Formula  Symmetry  Method  Volume per atom [Å^3/atom]
Ba3HfO5  Pmm2  DFT-r2SCAN  18.0
cubic LiPdCdIn  F-43m  DFT-r2SCAN  17.2
cubic Rh2AlSi  Fm-3m  DFT-PBE  13.3
monoclinic TlCa2AsTe4  P21/m  DFT-r2SCAN  32.3